DFT results

## NbRuS4 (space group P-1)
r2SCAN+rVV10 results
E$_{form}$: -0.9 eV/atom

## Lu$_{2}$NiO$_{4}$ (space group No. 227)
r2SCAN+U results
total magnetic moment per atom: 0.0 μB per atom

## (010)-oriented MnGeO$_{4}$ surface (space group No. 31)
r2SCAN+U results
ionization energy: 8.4 eV

## ThGaSi (space group P-6m2)
r2SCAN meta-GGA results
E$_{form}$: -0.6 eV/atom

## Na4CdOF4 (space group P42/m), (110) surface
r2SCAN meta-GGA results
γ$_{surf}$: 0.5 J m⁻²

## CeCoB4 (space group Pbam)
r2SCAN meta-GGA results
ρ: 6.71 g cm⁻³
energy relative to competing phases: 70 meV/atom
cohesive energy E$_{c}$: 6.10 eV/atom
density of states at the Fermi level: 0.22 per eV per atom

## Y$_{2}$BeO$_{4}$ (space group No. 14)
r2SCAN meta-GGA results
total magnetic moment per atom: 0.0 μB per atom

## Ti$_{3}$Nb$_{2}$Sb (space group No. 21)
r2SCAN meta-GGA results
E$_{form}$: -0.3 eV/atom

## Sr$_{3}$VO$_{5}$ (space group No. 12)
r2SCAN+U results
highest magnetic moment on any atom: 0.76 μB
magnetization: 0.00 T
energy of the lowest non-ferromagnetic order relative to the ferromagnetic state: -13 meV per magnetic atom

## Ga$_{2}$ReN$_{3}$ (space group No. 26)
r2SCAN meta-GGA results
ρ: 9.01 g cm⁻³
energy relative to competing phases: 30 meV/atom
cohesive energy E$_{c}$: 5.03 eV/atom
density of states at the Fermi level: 0.03 per eV per atom

## Fe2CuGe (space group P4/mmm)
r2SCAN meta-GGA results
remark: the magnetic order is undecided
total magnetic moment per atom: 0.0 μB per atom

## AgHg2InTe4 (space group P-42m)
r2SCAN+rVV10 results
E$_{form}$: -0.2 eV/atom

## spinel ZnSc$_{2}$S$_{4}$
r2SCAN meta-GGA results
static k value: 15

## Sc$_{2}$ZrO$_{5}$ (space group No. 36)
r2SCAN meta-GGA results
total magnetic moment per atom: 0.0 μB per atom

## Ga$_{5}$BiP$_{4}$ (space group No. 82)
r2SCAN+rVV10 results
theoretical band gap: 1.4 eV

## LiMg$_{2}$Cr$_{8}$GaC$_{4}$ (space group No. 40)
r2SCAN meta-GGA results
E$_{form}$: 0.1 eV/atom

## Ti8OsCu2Te (space group Pmmm)
HSE06+D3 results
E$_{form}$: -0.3 eV/atom

## CdCoFe2V2O10 (space group Pmn21)
r2SCAN meta-GGA results
ρ: 4.32 g cm⁻³
energy relative to competing phases: 73 meV/atom
cohesive energy E$_{c}$: 5.22 eV/atom

## SrW$_{3}$ (space group No. 164)
r2SCAN meta-GGA results
E$_{form}$: 0.1 eV/atom

## TiMoP2 (space group Imm2)
derived from VASP (r2SCAN) and from the RPA on formation and cohesion (on r2SCAN's orbitals) results
absolute deviation of the functional's formation energy E$_{f}$ from the RPA value: 0.05 eV/atom

## TiTaBi$_{2}$ (space group No. 11)
r2SCAN+rVV10 results
highest magnetic moment on any atom: 0.67 μB
magnetization: 0.00 T
spin polarization ratio at the Fermi energy (absolute value): 0.00 %
energy of the lowest non-ferromagnetic order relative to the ferromagnetic state: -15 meV per magnetic atom

## MoCrRu$_{4}$ZnAl (space group No. 123)
GGA-PBEsol results
B$_{0}$: 259 GPa

## GaSi$_{2}$Sb (space group No. 186)
r2SCAN+rVV10 results
volume: 24 Å3/atom

## NaAlH$_{4}$ (space group No. 74)
r2SCAN meta-GGA results
remark: the crystal is unstable
H$_{2}$ release energy: 0.15 eV per molecule